HSE06+rVV10 on r2SCAN+rVV10 geometries predicts that one Co atom on suspended single-layer h-BN with a 21.8° tilt GB made of 5-7 rings, B-B bonded (remark: not checked against measurements; assumes that the spin changes freely) has a penetration barrier from above, relative to the landing site of 2.24 eV and an energy barrier for penetration through the sheet from below, measured from the landing site of 1.97 eV.
HSE06+rVV10 on r2SCAN+rVV10 geometries predicts that single Rh adatom on suspended monolayer 1H (trigonal prismatic) MoS2 with one Mo site occupied by Nb (remark: not checked against measurements; assumes that the spin changes freely) has an E_b for penetration through the sheet, from the landing site of 4.00 eV.
RPBE on r2SCAN+rVV10 geometries predicts that one Ta atom on free-standing pristine monolayer GaS (remark: not checked against measurements; a trap on the path costs more to leave) has an E_b for penetration through the sheet, from the landing site of 0.42 eV.
rev-vdW-DF2 on r2SCAN+rVV10 geometries gives single Li atom on freestanding 1H-WSe2 monolayer with two adjacent Se column vacancies (four Se atoms missing) (remark: not checked against measurements; assumes that the spin changes freely) an E_b for penetration through the sheet, from the landing site of 1.23 eV.